Computed values

hybrid DFT (HSE06) run on Ac2O2(CN2) (P-3m1) finished: theoretical energy gap = 4.59 eV